DFT results

Compound & Symmetry & System & Theory & Result \\
\hline
CsRh$_2$As$_2$ & I4/mmm & - & r2SCAN & ΔE$_f$ -0.7 eV atom⁻¹ \\
Na2CdSnO4 & P2/m & - & r2SCAN & net magnetization 0.0 μB per atom \\
MgNiIrH6 & F-43m & element: H & PET-OMat, harmonic, on a structure that the potential relaxed and DFT didn't & wavenumber of the lowest-lying q = 0 optical phonon computed with an ML potential (negative for an unstable mode) -487 cm^-1; highest zone-centre mode wavenumber from an ML force field neglecting LO/TO splitting 2046 cm^-1; phonon ω$_{min}$ over cell-doubling q (ML potential, < 0 if imaginary) -508 cm^-1; largest imaginary phonon frequency from a machine-learning potential (given as negative, 0 if none) -508 cm^-1; phonon ω$_{max}$ (MLIP) 2046 cm^-1 \\
LiZnIn & Pnma & - & r2SCAN & volume per atom 18 A^3/atom \\
LiCaAl & Imma & - & r2SCAN & net magnetization 0.0 μB per atom \\
Zr3Cd2 & I4/mmm & - & PBEsol & ΔE$_f$ -0.2 eV atom⁻¹ \\
coloradoite (mercury(II) telluride) & - & - & r2SCAN+rVV10 & net magnetization 0.0 μB per atom \\
Ti2Ag2Al & I4/mmm & - & r2SCAN & volume per atom 17 A^3/atom \\